compound	space group	functional	remark	E_form [eV/atom]	experiment
Mg5CdTe2SSe3	Pmm2	DFT (PBEsol)	-	-1.0	-
K2ZnGeCl6	R3	PET-OMat-S (machine-learned potential)	-	-1.6	-
KNa2Au3As2	R-3m	r2SCAN meta-GGA	-	-0.5	-
La4Te3SeS3	C2	HSE06 hybrid DFT	doubtful: it includes the strain energy of another functional's geometry	-2.0	-
CaGaAlS4	P4/nbm	vdW-DF3-opt1	-	-1.4	-
Be2Au	Fd-3m	r2SCAN meta-GGA	-	-0.1	-
WIn2SbO8	Cmmm	MS1	-	-1.7	-
Co4Ni5PtCu2	I4/mmm	HSE06 hybrid DFT	-	-0.1	-
K2SeO4	I4/mmm	TM	-	-1.1	K2SeO4 (Pnma): formation enthalpy -1110 kJ/mol (298 K)
Ra2ZnSO6	Fm-3m	HSE06 hybrid DFT	-	-1.6	-
Zr3AgZn2	P4/mmm	DFT (PBEsol)	-	-0.2	-
YScPd2	Fm-3m	DFT (PBEsol)	-	-0.8	-
KLaTl2I6	R3	optB88-vdW	doubtful: it includes the strain energy of another functional's geometry	-1.5	-
CaHN	Pnma	r2SCAN meta-GGA	-	-0.9	-
HfZr3Cu2	P4mm	vdW-DF-cx	-	-0.1	-
KMgAuSe2	P2/c	optB86b-vdW	-	-0.9	-
Al4BAs3Sb2	R3m	DFT-LDA	doubtful: it includes the strain energy of another functional's geometry	0.0	-
Cs2ZnCl4F	P4/mmm	DFT (PBEsol)	-	-1.6	-
VAu	P4/nmm	HSE06 hybrid DFT	doubtful: it includes the strain energy of another functional's geometry	-0.1	-
CuAu-ordered CuInTe2	-	DFT (PBEsol)	-	-0.2	CuInTe2 (I-42d): formation enthalpy -107.1 kJ/mol
Na2HgSnS4	I-4	r2SCAN meta-GGA	-	-0.8	-
In2GaBP4	Pmm2	r²SCAN+D4	-	-0.2	-
Cd3ZnSe4	Amm2	HSE06 hybrid DFT	-	-0.8	-
Zn7Se4S2Te	Cm	PBEsol+D3(BJ)	doubtful: it includes the strain energy of another functional's geometry	-0.5	-